Simulation summary

compound; symmetry; case; method; remark; result
threefold-coordinated As with a dangling bond (bonded to one Al, one Ga and one In) near the interface of Al2O3 on As-terminated (001) In0.5Ga0.5As; -; 1.1 Å into the In0.5Ga0.5As from interface 1, the upper As-terminated (001) face of In0.5Ga0.5As against Al2O3, total charge 0, reaction: among the atoms of As• + H2O, a step that breaks O-H and forms As-H; r²SCAN+rVV10; "one path at one site in one model; a more direct path may be much lower; may include a change elsewhere in the stack; not checked against measurements"; E_a,fwd 0.35 eV
4H-SiC; P63mc; vacancy of C next to interstitial H, 4H polytype, charge -1, C1 symmetry, local vibrational mode: the 2nd highest of 2, a bend or wag of H across its bonds to Si and Si; RPBE at r²SCAN's lattice; -; harmonic vibrational frequency (96-site supercell) 1030 cm⁻¹
wurtzite AlN with Ca on 16.7% of the cation sites and V on 8.33% of the cation sites; -; stress-free, one quasi-random Al36Ca8V4N48 cell, single domain; r2SCAN; not checked against measurements; "elastic stiffness constant C11 289 GPa; elastic stiffness constant C12 122 GPa; elastic stiffness constant C13 110 GPa; elastic stiffness constant C33 261 GPa; elastic stiffness constant C44 83 GPa"
amorphous In-Ga-Zn oxide (In:Ga:Zn = 1:1:2); -; In atom (bonded to 6 O at 2.04 to 2.26 Å), defect-free, quenched sample 1; r2SCAN; "such values missed their lab check, which had only other elements; a learned potential made the glass"; "¹¹⁵In nuclear quadrupole coupling constant (C_Q) -158 MHz; quadrupole asymmetry parameter η 0.40"
Ir(acac)3 adsorbed on Si-terminated IrSi(011) (axes b < a < c); -; acac: acetylacetonate; r²SCAN+rVV10//rev-vdW-DF2; the same calculation in rev-vdW-DF2 missed its lab check; "adsorption energy, with more negative values meaning stronger binding -2.53 eV; reaction energy to form it from solid iridium and gaseous CH4, H2O and H2 16.79 eV"
two-atom system of uncharged O and Os in free space; -; lowest electronic state found, relative to the separate atoms; scalar-relativistic PBE0; not checked against measurements; "interaction energy at a separation of 0.2 Å 9485.9 eV; interaction energy at a separation of 0.25 Å 5828.6 eV; interaction energy at a separation of 0.3 Å 3778.1 eV; interaction energy at a separation of 0.35 Å 2517.2 eV; interaction energy at a separation of 0.4 Å 1734.6 eV; interaction energy at a separation of 0.45 Å 1233.0 eV"
β-Ga2O3; C2/m; interstitial H next to interstitial H, in its lowest form at each charge; DD-r²SCAN; "the pair may not be bound; not checked against measurements"; "trace of the relaxation volume tensor for q = +2, E_F at the VBM 5.8 Å³; defect relaxation volume in charge state +2 at E_F = E_CBM 20.1 Å³; biaxial strain coefficient of the formation energy ((001) plane, tensile strain positive) in charge state +2, Fermi energy at the valence-band maximum -56 meV/%; strain derivative of the defect formation energy under uniaxial tension along [100], charge state +2, Fermi level at the VBM -29 meV/%"
gas-phase dissociative ionization e⁻ + GaMe2(NiPr2) → GaMe2⁺ + NiPr2 + 2 e⁻; -; -; ωB97M-V//ωB97X-D3(BJ); not checked against measurements; 0 K thermochemical limit for the reaction 9.23 eV
the gas-phase silylation Rh(CH2CHCH2)(CO)2 + SiH4 → Rh(SiH3)(CO)2 + CH3CHCH2; -; -; PW6B95-D3(BJ)//ωB97X-D3(BJ); not checked against measurements; reaction enthalpy ΔH_r (298 K) 51.1 kJ/mol
O-site N in amorphous In-Zn mixed oxide ([In]:[Zn] = 1:2); -; at an O site originally bonded to Zn at 1.88 Å, Zn at 1.92 Å, Zn at 1.94 Å, Zn at 2.12 Å, Fermi level at the conduction band minimum, against ½N2 and ½O2; HSE06 (relaxed in HSE06); "a learned potential made the glass; not checked against measurements, and a related check on crystals missed; one site in one model"; "ΔE_f (charge +1) 5.18 eV; ΔE_f (charge 0) 4.62 eV; ΔE_f (charge -1) 4.34 eV"
adsorbed TMA on the clean MgO (100) facet; -; coverage 0.71 per nm², intact; HSE06-D3//r²SCAN+rVV10; "not checked against measurements; counts from the monomer, though the vapour can be largely dimers"; E_ad (negative values indicate attraction to the surface) -2.31 eV
clean Mo(110) surface; -; C atom (bonded to 2 C and F, and to 2 Mo of the surface) of intact adsorbed hexafluorobutadiene, coverage 0.89 per nm²; RPBE ΔSCF on r²SCAN+rVV10 geometries; "its lab check passed, but had no case like this; at best metastable, as a reacted form is lower"; C 1s core-electron binding energy (CEBE) from E_F on a scale anchored to one measured line 285.85 eV
monoclinic HfO2; P21/c; interstitial C, net spin 1 μB at charge +3 and 0 μB at charge +2, in a metastable form at charge +2; DD-r²SCAN; "one charge is never the lowest (negative U); the host also self-traps holes; such barriers missed their lab check, and real ones can be far lower"; "classical barrier to hole trapping by the defect in charge state +2, from configuration-coordinate curves 0.14 eV; Marcus-theory energy barrier to hole capture, initial charge +2 0.11 eV"
CH3* → CH2* + H* on Al/Co-terminated CoAl(110); -; -; r²SCAN+rVV10//rev-vdW-DF2; "not checked against measurements; the slab's lower magnetic state isn't used"; reaction energy with each species adsorbed separately -0.19 eV
an adlayer of atomic Br on Si-terminated Mo5Si3(110); -; 1.01 nm² cell; rev-vdW-DF2; "the surface itself rearranges; at best metastable in rev-vdW-DF2"; "work function at a coverage of 10.9 per nm² 5.45 eV; Δq_Bader per adsorbate (mean, negative for electron gain) at 10.9 nm⁻² -0.49 e"
silicon; -; hafnium interstitial (Hf_i), charge +2, spin 1, about C3v symmetry, nucleus: Si with 4 Si at 2.33 to 2.44 Å and 1 Hf at 2.56 Å, 2.56 Å from the atom with the most spin; HSE06; the ground state is unsure; "spin density integrated over the atom's Voronoi cell 0.081 electrons; atomic s spin population ρ_s (PAW sphere) -0.001 electrons; site-projected net spin of p character (PAW sphere) 0.012 electrons; d contribution to the site's PAW-sphere spin magnetisation 0.007 electrons"